First-principles data

When the gas-phase dissociative ionization e⁻ + ZnHEt → ZnEt + H⁺ + 2 e⁻ is calculated with ωB97M-V//ωB97X-D3(BJ) (remark: not checked against measurements), the thermodynamic energy threshold E_thr at 0 K is 16.79 eV.